monoclinic hafnia, mercury-for-hafnium substitution, net magnetization 1 μB (q = -1), 0 μB (q = -2); HISS (remark: such values missed their lab check); photoluminescence linewidth at 0 K for recombination of a conduction-band electron with the defect in charge state -1 0.50 eV